| Formula | Case | Method | Remark | Total electron ionization (EI) cross-section maximum [Å²] | Energy of the electron-impact ionisation cross-section maximum [eV] |
|---|---|---|---|---|---|
| gaseous GaMe(CF3) | name: methyl(trifluoromethyl)gallium | binary-encounter-Bethe (BEB) theory on Hartree-Fock orbitals with an ωB97M-V threshold | not checked against measurements | 9.89 | 97 |
| gaseous RuF3(OH) | name: trifluoro(hydroxo)ruthenium | binary-encounter-Bethe (BEB) theory on Hartree-Fock orbitals with an ωB97M-V threshold | not checked against measurements; its ionization threshold is unsure; Hartree-Fock's electronic state may differ from DFT's; a ground state's spin is unsure | 8.02 | 117 |
| gaseous InMe(PH3) | name: methyl(phosphine)indium | binary-encounter-Bethe (BEB) theory on Hartree-Fock orbitals with an ωB97M-V threshold | not checked against measurements | 12.8 | 64 |
| gaseous SbH2(SiMe3) | name: dihydrido(trimethylsilyl)antimony | binary-encounter-Bethe (BEB) theory on Hartree-Fock orbitals with an ωB97M-V threshold | not checked against measurements | 17.6 | 64 |